DFT results

PoAt2Br6 (C2/c, #15)
functional: r2SCAN+rVV10
heat of formation: -0.30 eV atom⁻¹

Cu14Sc14O37 (P1, #1)
functional: r²SCAN
heat of formation: -2.33 eV atom⁻¹

V2Mn4Zn3C3 (C2/c, #15)
functional: r²SCAN
heat of formation: -0.19 eV atom⁻¹

Cs2GaCrF6 (Fm-3m, #225)
functional: r2SCAN+U
heat of formation: -2.82 eV atom⁻¹

W5As4 (I4/m, #87)
functional: r²SCAN
heat of formation: -0.04 eV atom⁻¹

PdSbSe3 (P2_1/m, #11)
functional: r2SCAN+rVV10
heat of formation: -0.25 eV atom⁻¹

V2Mn3Ge2 (R3m)
functional: r²SCAN
heat of formation: -0.19 eV atom⁻¹

PbCm2Br2 (P-3m1, #164)
functional: r2SCAN+rVV10
heat of formation: -1.31 eV atom⁻¹